DFT results

Ta<sub>4</sub>MoS<sub>8</sub> (tantalum molybdenum sulfide) (space group P-3m1) | PBE+D3(BJ) | V/N: 17.2 A^3/atom